We ran rev-vdW-DF2 on AlH(EtCp) adsorbed on Al/Ru-terminated RuAl(110) (remark: an adsorbate's ring lies on the surface, and has nearly left its metal; some starts fell apart, so it may be short-lived) and found that its Al–H bond length in the adsorbate is 1.94 Å. When the reaction Se-Se + H2 → Se-H + H-Se of one molecule with one Se-Se bond in glassy As2Se3 (at one 2.36 Å bond picked as typical, with the attacked Se bonded to 1 Se and 1 As, and the leaving Se to 1 Se and 1 As at an angle of 108° to the bond, before the molecule comes) is calculated with r2SCAN+rVV10 (remark: a learned potential made the glass), the net Bader charge of the selenium atom under attack is -0.19 e and the Bader charge on the leaving Se atom is -0.17 e. When N on O's site with added H (charge 0; 4.9 Å into the amorphous InGa3Zn2O8 from the interface; nearest its centre are Zn at 0.8 Å, O at 1.5 Å and H at 2.1 Å) in a stack of all-amorphous HfO2-on-InGa3Zn2O8 stack is calculated with PBEsol on HSE06 geometries (remark: atoms' shifts narrowly missed their lab check; one small model of the interface; includes a wider rearrangement of the stack), the change in initial-state O 1s binding energy caused by the defect at one atom 4.0 Å from its centre is -0.02 eV, the change in initial-state Ga 2p binding energy caused by the defect at one atom 4.3 Å from its centre is -0.11 eV, the change in initial-state O 1s binding energy caused by the defect at one atom 4.7 Å from its centre is -0.01 eV and the change in initial-state O 1s binding energy caused by the defect at one atom 5.2 Å from its centre is -0.25 eV. We ran rev-vdW-DF2 on the band of the symmetric stretch of H bonded to Ru and Si (mixed with the antisymmetric stretch of H bonded to Ru and Si; 2 modes per cell) at the reacting site before the step Cl* + SiH3* → SiH3Cl (earlier: SiH3Cl dissociates at its bond to Cl) on Ru(0001) with no preadsorbed species (supercell cross-section 1.0 nm²) (remark: such values missed their lab check in r2SCAN+rVV10) and found that its harmonic vibrational frequency (intensity-weighted average) is 1724 cm^-1. When a single Mg_N substitution in the top atomic plane of the N-terminated (10-11) surface of ε-TaN (structural relaxation displaces magnesium from the site) is calculated with BEEF-vdW on rescaled rev-vdW-DF2 geometries (remark: the same calculation in rev-vdW-DF2 missed its lab check on pure metals; reference state: metastable, as a structure with a displaced host atom lies over 1 eV lower), the segregation energy ΔE_seg referenced to a like site 4.8 Å beneath the surface (negative values favour this site) is -7.89 eV. When the reaction Mo(C6H6)2* → Mo(cyclo[CCHCHCHCHCH])(C6H6)* + H* on Si-terminated tetragonal MoSi2(112) precovered with 4.8 I per nm² (cell cross-section 1.65 nm^2) is calculated with optB88-vdW//rev-vdW-DF2 (remark: the same calculation in rev-vdW-DF2 missed its lab check on clean surfaces' barriers; includes a transfer of charge that depends on the cell, and is probably overstated; the surface itself rearranges; the layer rearranges into a higher form than its reference, and a lower one may exist; only an estimate, as no saddle converged), the activation barrier relative to the adsorbed reactant is 1.42 eV. We ran r2SCAN+rVV10 on the band of the bend of OH bonded to Si (mixed with the Si-O stretch of OH bonded to Si; motion of the slab's own bonds; the higher in wavenumber of 2 such; one mode per cell) at the reacting site before the step O-HfCl3* + Me2NNH2 → O-HfCl2(NHNMe2)* + HCl (earlier: HfCl4 binds at O-H and loses Cl as HCl) on Q³ α-cristobalite SiO2(101) surface (4.9 SiOH nm⁻²) (supercell cross-section 1.6 nm²) (remark: such values missed their lab check in r2SCAN+rVV10) and found that its harmonic normal-mode frequency is 971 cm^-1. When the Fe_Hf defect in hafnon (hafnium(IV) silicate) (net magnetization 7 μB (q = +1), 6 μB (q = 0), metastable geometry for q = +1) is calculated with DD-r2SCAN (remark: the spin is unsure; from an extrapolated curve; such values missed their lab check), the reorganization energy in charge state +1, from the optimized geometry of charge state 0 is 1.24 eV and the HR factor, q = +1, starting at the q = 0 geometry is 35. When Fd-3m diamond doped to a level of 2.8×10²¹/cm³ by replacing 1.56% of its C with As (periodically doped with neutral impurities, r2SCAN cell parameters from before doping, excluding SOC) is calculated with DFT (r2SCAN) (remark: not checked against measurements), the number of free electrons per dopant atom is 1. We ran DFT (r2SCAN) on the Ir_Al defect in ordered Ga0.25Al0.75P (space group P-43m) (ordered alloy) and found that its Q_Bader(Ir), q = +2 is -0.14 e and its Q_Bader(Ir), q = +1 is -0.13 e. When C on O's site next to Mg on Al's site in α-Al2O3 (space group R-3c) (charge 0, spin 1/2, about C1 symmetry, nucleus: Al with 5 O at 1.79 to 2.06 Å and 1 C at 2.00 Å, 2.0 Å from the atom with the most spin) is calculated with DD-PBE0 on HSE06 geometries, the N↑ − N↓ in the atom's Voronoi cell is 0.026 electrons. We ran LC-ωPBE-D3(BJ)/SMD//B3LYP-D4 on hydrolytic cleavage of the silicon–oxygen bond of the SiO2 model compound Si(OH)F2-OSiH3 by H2O in an aqueous medium (extra explicit H2O: 2, medium: pure water, mechanism: associative) (remark: this method missed its lab check) and found that its ΔG‡(25 °C, largest rise from reactants or any earlier minimum) is 56.2 kJ/mol and its log10(k_Eyring/s⁻¹) per bond at 25 °C in pure water is 2.9.